Calculations on CuEuFSe in P4/nmm, tetragonal with r²SCAN+rVV10 yield a largest atom-resolved magnetic moment of 6.72 Bohr magnetons, a net magnetization of 1.18 T and an E(lowest non-FM order) − E(FM) of 0.0 meV per magnetic atom.
With r2SCAN, we obtain for Cu5Fe3S6Cl2 in P-4m2 a magnetization M of 0.00 μ_B/atom.